Calculated properties

[HSE06] monoclinic HfO2 [P21/c], Mo on Hf's site, charge -2, spin 1, about C1 symmetry, nucleus: Hf with 7 O at 2.03 to 2.25 Å, 3.16 Å from the atom with the most spin (remark: hardly checked against measurements for such a metal; this charge is never the stable one; the isotropic part lacks core polarization): principal ¹⁷⁷Hf hyperfine value (smallest in size) = 11.1 MHz, principal ¹⁷⁷Hf hyperfine value (middle in size) = 11.3 MHz, principal ¹⁷⁷Hf hyperfine value (largest in size) = 11.9 MHz